Calculated properties

NaSrBa$_2$ (space group Cmm2), at the lattice parameters of Ba$_2$SrCa
functional: rev-vdW-DF2
remark: doubtful
mean Fermi velocity: 2.826 10⁵ m/s

Mg$_2$AuHf (space group F$\bar{4}$3m)
functional: SCAN
remark: doubtful
mean Fermi velocity: 5.122 10⁵ m/s

Ru2RhPt (space group P2/m)
functional: LDA
mean Fermi velocity: 4.614 10⁵ m/s

TiGe (space group Cmcm)
functional: r²SCAN
remark: doubtful
mean Fermi velocity: 2.795 10⁵ m/s